Calculated properties

amorphous Ga-Zn-O with Ga:Zn = 2:1, O atom (bonded to 1 Ga and 3 Zn at 1.84 to 2.10 Å), quenched structure 6, no defects by HSE06 on r2SCAN geometries (remark: such values missed their lab check; a learned potential made the glass) => C_Q (e²qQ/h) of ¹⁷O -2.77 MHz
monoclinic As2Se3 (space group #12), interstitial tantalum, chemical potentials referenced to the elemental phases by HSE06 (remark: a lower state may be missing; a hybrid suits this metal reservoir poorly; not checked against measurements) => E_form at the VBM (q = -1) 0.97 eV
monoclinic HfO2 (space group #14), sulfur–strontium complex (S_O–Sr_Hf), S = 1/2 center of charge +1 and roughly C1 symmetry, on the O site coordinated by 3 Hf at 2.08 Å on average by HSE06 (remark: this charge is never the stable one) => total hafnium spin population 0.01 electrons, total oxygen spin population 0.48 electrons, total sulfur spin population 0.48 electrons, total strontium spin population 0.02 electrons
wurtzite GaN (space group P63mc), P on N's site next to interstitial Ga, net spin 0 μB at charge +3 and 1 μB at charge +2, in a metastable form at charge +2 by HISS (remark: one charge is never the lowest (negative U); such values missed their lab check) => Franck–Condon shift dFC in charge state +3, from the geometry of charge state +2 0.80 eV, Huang–Rhys factor S for relaxation in charge state +3 from the geometry of charge state +2 20, effective vibrational quantum ħΩ at charge +3 along the generalized coordinate Q between charge states +3 and +2 36 meV, Franck–Condon shift dFC in charge state +2, from the geometry of charge state +3 0.71 eV, Huang–Rhys factor S for relaxation in charge state +2 from the geometry of charge state +3 18, effective vibrational quantum ħΩ at charge +2 along the generalized coordinate Q between charge states +3 and +2 34 meV
an As vacancy near the interface of HfO2 on GaAs(110), 7.1 Å into the GaAs from interface 1, the upper (110) face of GaAs against HfO2, at a site bonded to 4 Ga by HSE06 (remark: one site in one model; a metastable level; this method missed its lab check; includes rebonding) => vertical charge transition level above the GaAs VBM (charge 0 → -1) 1.17 eV, E_rel (q: 0 → -1, after the vertical transition) 0.63 eV, vertical charge transition level above the GaAs VBM (charge -1 → 0) 0.01 eV, E_rel (q: -1 → 0, after the vertical transition) 0.53 eV, configuration coordinate displacement ΔQ for the 0/-1 transition 14.9 amu^½ Å
the gas-phase protolysis MoCl2F3 + HF → MoClF4 + HCl by PBE0-D3(BJ)//ωB97X-D3(BJ) (remark: the same calculation in ωB97M-V missed its lab check on transition metals' reaction enthalpies) => enthalpy of reaction at 298 K -1.0 kJ mol⁻¹
orthorhombic Si2CN4 (space group #41), substitutional boron impurity at the silicon site by r2SCAN with HSE06 band edges + a polaron self-interaction correction (remark: this method missed its lab check on levels) => reorganization energy for electron capture by the q = 0 defect 1.45 eV, average phonon energy for electron capture in charge state 0 78 meV, classical electron capture barrier ΔEb (initial charge 0) 1.00 eV, emission bandwidth at 300 K for electron capture by a center of charge 0 0.83 eV
TeO2 with an amorphous structure, reaction Te-O + NH3 → Te-NH2 + H-O of one molecule with one Te-O bond, empty glass, r(Te–O) = 2.12 Å, one bond chosen for a low product energy, attacked TeO_4, leaving OTe_2, angle to the bond 141° by r2SCAN+rVV10 (remark: a learned potential made the glass) => net Bader charge of the tellurium atom under attack 2.43 e, Bader charge of the leaving oxygen -1.16 e
reaction Ti(CH3)(Cp)* → Ti(Cp)* + CH3* on Si/Ti-terminated Ti5Si3(0001) by harmonic transition-state theory on r2SCAN+rVV10//rev-vdW-DF2 (remark: the same calculation in rev-vdW-DF2 missed its lab check on barriers; run without spin, with rev-vdW-DF2's change with spin added; the program warned about an electronic state) => log10(kf/s⁻¹) at 200 °C 5.4, log10(kf/s⁻¹) at 300 °C 6.9, log10(kf/s⁻¹) at 400 °C 7.9, log10 of the reverse rate constant in s⁻¹ at 300 °C, per site at unit coverages -0.2
amorphous In2O3, O atom (bonded to 4 In; 3.02 Å from the defect) at interstitial H (charge -1; as a hydroxyl; nearest metals In at 2.3 Å, In at 2.7 Å, In at 2.7 Å, In at 2.8 Å and In at 3.1 Å) by r2SCAN (remark: such values missed their lab check; a learned potential made the glass; it may ionize in a larger cell; metals trap two of the electrons, and in HSE06 such forms are almost never as stable as charge +1; includes a lasting rearrangement of the glass) => C_Q (e²qQ/h) of ¹⁷O 1.91 MHz, asymmetry ηQ of the quadrupole coupling tensor 0.86
amorphous In-Ga-O with In:Ga = 3:1, O atom (bonded to 3 In and 1 Ga; 3.43 Å from the defect) at an O vacancy holding one H (charge -1; as H on metal; the missing O was bonded to 3 In and 1 Ga; nearest metals In at 1.9 Å, In at 2.0 Å, Ga at 2.1 Å, In at 2.7 Å and Ga at 3.7 Å) by LAK on r2SCAN geometries (remark: such values missed their lab check; a learned potential made the glass; it may ionize in a larger cell; metals trap two of the electrons, and in HSE06 such forms are almost never as stable as charge +1) => C_Q (e²qQ/h) of ¹⁷O 1.55 MHz
reaction Ru(CH2CHCH2)2(cod)* + O* → Ru(CH2CHCH2)2* + cyclo[CH(O)CH2CH2CHCHCH2CH2CH]* on Ru(0001) precovered with 7.5 O per nm², 1.59 nm² cell, cod: 1,5-cyclooctadiene by optB88-vdW//rev-vdW-DF2 (remark: the same calculation in rev-vdW-DF2 missed its lab check on clean surfaces' barriers; only an estimate, as no saddle converged) => activation barrier with respect to the separately adsorbed reactants 3.69 eV
HfO2/SiO2 on Si0.75Ge0.25(001) strained to Si, O atom (bonded to 2 Si at 1.68 Å with an angle of 158°; 1.2 Å from the defect's centre; 0.5 Å into the Si0.75Ge0.25 from the Si0.75Ge0.25/SiO2 interface at the channel's upper face) at a Si vacancy (charge 0; 1.7 Å into the Si0.75Ge0.25 from the Si0.75Ge0.25/SiO2 interface at the channel's upper face) in a stack by r2SCAN ΔSCF on HSE06 geometries (remark: atoms' shifts narrowly missed their lab check; one small model of the interface; the alloy is an ordered stand-in; atoms move off their sites; a final state kept from drawing electrons into an empty level; includes this model's interface dipole) => O 1s CLS vs. the average BE in the interior of the defect-free a-SiO2 layer atop the channel -1.00 eV
a-C:H with 36 at.% H (modeled as C96H54), reaction C=C + NH3 → C(NH2)-CH of one molecule with one C=C bond, mean value for 3 representative bonds by r2SCAN+rVV10 (remark: this method missed its lab check on reaction energies; the glass is a bond-switching model) => energy of reaction from the separated gas molecule and glass, negative when energetically favored 1.11 eV
alpha-Al2O3 (space group #167), calcium–zirconium complex (Ca_Al–Zr_Al), charge +1, spin 1/2, about C1 symmetry, nucleus: O with 4 Al at 1.87 to 2.19 Å and 1 O at 2.12 Å, with the most spin by DD-PBE0 on HSE06 geometries => ¹⁷O A_iso -66.2 MHz, anisotropic part b of the ¹⁷O hyperfine interaction (A∥ = a_iso + 2b) -83.8 MHz, ¹⁷O quadrupole coupling constant -8.67 MHz, ∫(ρ↑ − ρ↓) dV over the atom's Voronoi cell 0.506 electrons
SiF3-NHSiH3 + H3O⁺ acid hydrolysis reaction in water (Si–N cleavage, silicon nitride cluster model), 2 added explicit waters, c(etchant) = 1 mol/L, along the associative path by r2SCAN-D4/SMD//B3LYP-D4 (remark: this method missed its lab check; the change with temperature is unreliable; ωB97M-V's Si-N barriers are far below those from measured etch rates) => lg(k/s⁻¹) per bond from Eyring theory at 80 °C and c(etchant) = 1 mol/L 3.9, lg(k/s⁻¹) per bond from Eyring theory at 160 °C and c(etchant) = 1 mol/L 4.1